Calculated properties

| crystal | symmetry | functional | remark | energy of mixing from Cd4ZnS5 and Cd4ZnSe5 in the Cm structure [meV/atom] |
|---|---|---|---|---|
| monoclinic ZnCd₄Se₃S₂ | Cm | MS2 | doubtful: it includes the strain energy of another functional's geometry | 7.948 |